Simulation summary

* the transition state of the gas-phase protolysis MoO2(OH)Cl + H2O → MoO2(OH)2 + HCl, singlet path: ωB97X-D3(BJ) forming H–Cl bond length 1.50 Å, Mayer bond index for the forming H-Cl bond 0.57